Ca₂PbSnSi₂O₁₀ [P-1] | r²SCAN | calculated density: 5.11 g/cm^3 | ΔE vs. competing phases: 9 meV atom⁻¹ | cohesive energy Ec: 5.54 eV/atom
CsRh₆Al₄Bi₂ [P4/mmm] | r²SCAN | calculated density: 8.35 g/cm^3 | cohesive energy Ec: 4.84 eV/atom | DOS at EF: 0.342 per eV per atom
CsHf₁₂C₃N₁₂ [C2/m] | PBEsol | calculated density: 9.89 g/cm^3 | ΔE vs. competing phases: 135 meV atom⁻¹ | DOS at EF: 0.09 per eV per atom
Mo15S19 [P63/m] | r²SCAN | calculated density: 4.81 g/cm^3 | ΔE vs. competing phases: 73 meV atom⁻¹ | cohesive energy Ec: 4.88 eV/atom | DOS at EF: 0.52 per eV per atom
Na₂Sr₄(O₂)₅ [C2/m] | r²SCAN | calculated density: 4.21 g/cm^3 | ΔE vs. competing phases: 16 meV atom⁻¹ | cohesive energy Ec: 4.21 eV/atom
Cu3Al10Se17 [C2] | r²SCAN | calculated density: 4.22 g/cm^3 | ΔE vs. competing phases: 8 meV atom⁻¹ | cohesive energy Ec: 3.90 eV/atom | DOS at EF: 0.34 per eV per atom
GeSiS4 [I-4] | r²SCAN | calculated density: 2.72 g/cm^3 | ΔE vs. competing phases: 9 meV atom⁻¹ | cohesive energy Ec: 3.97 eV/atom
Be2HfN2 [R-3m] | r²SCAN | calculated density: 7.16 g/cm^3 | ΔE vs. competing phases: 386 meV atom⁻¹ | cohesive energy Ec: 5.73 eV/atom | DOS at EF: 0.08 per eV per atom
Ti₇Ta₂Sn₂C₆As₂ [R-3m] | r²SCAN | calculated density: 7.53 g/cm^3 | ΔE vs. competing phases: 51 meV atom⁻¹ | cohesive energy Ec: 6.45 eV/atom | DOS at EF: 0.31 per eV per atom
WO₃ [Pnma] | r²SCAN+rVV10 | calculated density: 7.86 g/cm^3 | ΔE vs. competing phases: 72 meV atom⁻¹ | cohesive energy Ec: 6.50 eV/atom [experimental value: WO3 (P21/c): density = 7.16 g/cm³ (specific gravity), cohesive energy = 2439.8 kJ/mol, or 6.3217 eV per atom (enthalpy of atomisation at 298.15 K)]
NiAs-type MgS [P63/mmc] | r²SCAN | calculated density: 2.65 g/cm^3 | ΔE vs. competing phases: 32 meV atom⁻¹ | cohesive energy Ec: 3.98 eV/atom [experimental value: MgS (Fm-3m): cohesive energy = 185 kcal/mol (six-coordinate structure); MgS (cubic, Fm-3m): density = 2.68 g/cm³ (298 K)]
Ca₃Ga₂As₂S₂ [R-3m] | r²SCAN | calculated density: 3.80 g/cm^3 | ΔE vs. competing phases: 1 meV atom⁻¹ | cohesive energy Ec: 4.14 eV/atom
CuTaO3 [P-1] | r²SCAN | calculated density: 7.58 g/cm^3 | cohesive energy Ec: 6.29 eV/atom
AcCuAs₂ [I4/mmm] | r²SCAN+rVV10 | calculated density: 8.26 g/cm^3 | cohesive energy Ec: 4.47 eV/atom | DOS at EF: 0.228 per eV per atom
Pt3Ag2 [Cmc21] | r²SCAN | calculated density: 16.62 g/cm^3 | cohesive energy Ec: 4.59 eV/atom | DOS at EF: 0.629 per eV per atom
V₆Rh₂₇Cd₁₇Zn₁₂Ge [Fmm2] | r²SCAN | calculated density: 10.08 g/cm^3 | ΔE vs. competing phases: 49 meV atom⁻¹ | cohesive energy Ec: 3.76 eV/atom | DOS at EF: 0.40 per eV per atom